PBE run on ZnMg3N (R-3m, rhombohedral), neutral interstitial carbon, 40-atom cell, from the pure elements (remark: doubtful) finished: formation energy = 1.99 eV
r²SCAN run on MoWSe3Te, sheet (remark: doubtful) finished: electron affinity = 3.58 eV